First-principles data

[r²SCAN (VASP)] GaAs [F4̄3m], Sb substituting for Ga at the (110) antiphase boundary, laterally displaced from the ideal structure, net charge 0 e (e > 0): relaxation volume Ω_rel in the bulk-like region distant from the fault = 20.9 Å3